DFT results

crystal	system	functional	remark	mean length of the S-Ga bonds to the surface [Å]	mean Bader charge of a molecule's largest adsorbed fragment [e]	change in the cell's dipole moment from the uninhibited surface (positive if its positive end points outward) [e Å]
GaN(0001) with 3/4 ML OH and 1/4 ML H2O on the top-layer Ga atoms	full inhibitor layer of butanethiol (bound by BuSH + OH* → C4H9S* + H2O), 2.9 molecules per nm² in a 1.05 nm² surface cell	r²SCAN+rVV10	another form might fill its gaps; the slab has a lower form; this layer may not form	2.28	-0.47	0.35